Crystal	Space group	System	Functional	Remark	Result
In₂N₄ScY	Fmmm	+3% uniaxial strain along [010], other dimensions held	PET-OMat-S (machine-learned potential)	-	strain energy per atom 8.134 meV/atom; stress along the uniaxial loading direction (positive for tension) 6.255 GPa
BaGaGeH	P3m1	+3% biaxial strain in the (11-20) plane	DFT (PBE)	-	strain energy per atom 10.42 meV/atom; half-trace of the in-plane stress tensor (compression negative) 2.503 GPa
CoGeNiSi	Pm	-1.6% uniaxial strain along [100]	MACE-MPA-0 (machine-learned potential)	-	strain energy per atom 1.811 meV/atom; stress along the uniaxial loading direction (positive for tension) -2.944 GPa
Mg₃Sb₂	P3̄m1	-2.25% biaxial strain in the (0001) plane	DFT (PBEsol)	-	strain energy per atom 8.803 meV/atom; half-trace of the in-plane stress tensor (compression negative) -2.528 GPa
CoFeSi₄	R3̄m	+1.2% biaxial strain in the (0001) plane	MACE-MPA-0 (machine-learned potential)	-	strain energy per atom 3.315 meV/atom; half-trace of the in-plane stress tensor (compression negative) 3.380 GPa
SnSi2	Cm	+3.6% uniaxial strain along [100]	DFT (PBEsol)	-	strain energy per atom 9.920 meV/atom; stress along the uniaxial loading direction (positive for tension) 3.614 GPa
ordered MoS₁.₅Se₀.₅	P3m1	+1% uniaxial strain along [11-20], other dimensions held	GFN1-xTB (tight binding)	doubtful: it relaxed to a cell whose proportions differ from the given one's by over 8%	strain energy per atom 0.832 meV/atom; stress along the uniaxial loading direction (positive for tension) 1.405 GPa
ordered Hg₀.₅Zn₀.₅Te	R3m	+1% biaxial strain in the (0001) plane	DFT (PBEsol)	-	strain energy per atom 1.486 meV/atom; half-trace of the in-plane stress tensor (compression negative) 0.797 GPa
zinc blende BeSe	F4̄3m	+1% uniaxial strain along [110]	PET-OMAD-S (machine-learned potential)	-	strain energy per atom 0.623 meV/atom; stress along the uniaxial loading direction (positive for tension) 1.227 GPa
HfO₂	P4₂/nmc	-1% biaxial strain in the (001) plane	DFT (PBE)	-	strain energy per atom 4.210 meV/atom; half-trace of the in-plane stress tensor (compression negative) -5.812 GPa
BiMn₂O₆Sr	I4mm	-3.6% uniaxial strain along [100], other dimensions held	MACE-MPA-0 (machine-learned potential)	-	strain energy per atom 12.37 meV/atom; stress along the uniaxial loading direction (positive for tension) -9.388 GPa
Ta₇W	Im3̄m	+4.5% biaxial strain in the (001) plane, other dimensions held	EAM (force field)	-	strain energy per atom 90.54 meV/atom; half-trace of the in-plane stress tensor (compression negative) 16.56 GPa
ordered AlAs₀.₅Sb₀.₅	Pmn2₁	-1.5% uniaxial strain along [010]	MACE-MPA-0 (machine-learned potential)	-	strain energy per atom 1.513 meV/atom; stress along the uniaxial loading direction (positive for tension) -1.235 GPa
ClFLi₂	P4/mmm	+3% uniaxial strain along [100], other dimensions held	PET-OMAD-S (machine-learned potential)	-	strain energy per atom 3.008 meV/atom; stress along the uniaxial loading direction (positive for tension) 2.449 GPa
MoNbO₅	Amm2	-2.25% biaxial strain in the (001) plane	CHGNet 0.3.0 (machine-learned potential)	-	strain energy per atom 14.47 meV/atom; half-trace of the in-plane stress tensor (compression negative) -7.400 GPa
ordered AlP₀.₅As₀.₂₅Sb₀.₂₅	Pmm2	+1.5% uniaxial strain along [001]	SevenNet-0 (machine-learned potential)	-	strain energy per atom 1.090 meV/atom; stress along the uniaxial loading direction (positive for tension) 1.011 GPa
AsCoP	P2₁	-1.2% biaxial strain in the (001) plane	PET-OMat-S (machine-learned potential)	-	strain energy per atom 4.615 meV/atom; half-trace of the in-plane stress tensor (compression negative) -4.336 GPa
Co₆NbW	P6̄m2	+1.2% biaxial strain in the (0001) plane	MACE-MPA-0 (machine-learned potential)	-	strain energy per atom 4.986 meV/atom; half-trace of the in-plane stress tensor (compression negative) 5.461 GPa
BiBr₄Li	-	2D sheet, -0.5% biaxial strain in its plane	PET-OMAD-S (machine-learned potential)	-	strain energy per atom 0.172 meV/atom; mean in-plane stress (σ_xx + σ_yy)/2 (negative in compression) -0.121 N/m
willemite-II N₄Si₃	-	+1.12% shear strain between [001] and [110]	PET-MAD-S 1.6 (machine-learned potential)	-	strain energy per atom 0.797 meV/atom; shear stress 2.426 GPa
BaGeTi	P4/nmm	+1.6% biaxial strain in the (001) plane	SevenNet-l3i5 (machine-learned potential)	-	strain energy per atom 2.192 meV/atom; half-trace of the in-plane stress tensor (compression negative) 0.674 GPa
Zn3CdS2SeTe	Cm	+1% biaxial strain in the (001) plane	Stillinger-Weber (force field)	-	strain energy per atom 1.964 meV/atom; half-trace of the in-plane stress tensor (compression negative) 1.314 GPa
BiSb₃Te₆	R3m	+0.75% biaxial strain in the (0001) plane	PBE+D3(BJ)	-	strain energy per atom 0.769 meV/atom; half-trace of the in-plane stress tensor (compression negative) 0.501 GPa
Ti3Nb2CN4	R3m	-2% uniaxial strain along [0001]	PET-OMAD-S (machine-learned potential)	-	strain energy per atom 3.610 meV/atom; stress along the uniaxial loading direction (positive for tension) -5.687 GPa